Computed values

According to SCAN+rVV10, a film, in (001) orientation, of germania (GeO2) (thickness: approx. 10 Å) has a computed lowest direct band-gap energy E_dir of 2.511 eV.
At the HSE06@PBE level, the (10-10) surface of Al2GaB3N6 (space group P31m) (8.6 Å film) shows a computed lowest direct band-gap energy E_dir of 3.909 eV.
According to HSE06 hybrid DFT, a film, in (100) orientation, of Fr4OCl2 (~14 Å thick, indexed on the ordered crystal's axes, outermost Fr replaced by Rb) has a computed lowest direct band-gap energy E_dir of 1.355 eV.
According to HSE06 hybrid DFT, the (100) surface of CaSn2Te3 (space group Immm) (11.2 Å film) has a computed lowest direct band-gap energy E_dir of 0.730 eV.
According to HSE06 hybrid DFT, the (100) surface of CdZn4O5 (space group I-4) (11.0 Å film) has a computed lowest direct band-gap energy E_dir of 2.152 eV.
At the HSE12s level, AlB2PAs2 (100) (space group Imm2) (5.3 Å thick) shows a computed lowest direct band-gap energy E_dir of 0.520 eV.
According to MGGAC, the (100) surface of AgGaS2 (space group Pmn21) (7.8 Å film) has a computed lowest direct band-gap energy E_dir of 2.362 eV. As measured, bulk AgGaS2 (I-42d) has a band gap of 2.7 eV.
At the r2SCAN meta-GGA level, AlSiO3 (10-10) (space group P-31m) (16.4 Å thick) shows a computed lowest direct band-gap energy E_dir of 4.448 eV.
According to HSE12s+SOC, WTiO4 (110) (space group Pmc21) (7.2 Å thick) has a computed lowest direct band-gap energy E_dir of 1.099 eV.
According to HSE06 hybrid DFT, CdHgTe2 (110) (space group I-42d) (6.9 Å thick) has a computed lowest direct band-gap energy E_dir of 1.776 eV.
According to HISS, Ga5PAs3Sb (11-20) (space group R3m) (6.1 Å thick) has a computed lowest direct band-gap energy E_dir of 1.088 eV.
At the HISS level, CaHOF (010) (space group Pmn21) (11.1 Å thick) shows a computed lowest direct band-gap energy E_dir of 7.527 eV.
According to HISS, a (001)-oriented surface of indium dibromide (InBr2) (space group Pnna) (5.2 Å thick) has a computed lowest direct band-gap energy E_dir of 4.325 eV.
At the HSEsol level, an atomically thin sheet of SnPt2Se6 (space group P-31m) (1L) shows a computed lowest direct band-gap energy E_dir of 2.454 eV and a hole effective mass (harmonic mean over directions) of 0.511 mₑ.
According to HSE06 hybrid DFT, BeHgZn2S4 (11-20) (space group R3m) (9.4 Å thick) has a computed lowest direct band-gap energy E_dir of 2.737 eV.
According to HSE06 hybrid DFT, GaAl2PSb2 (space group Imm2) has a computed lowest direct band-gap energy E_dir of 1.269 eV.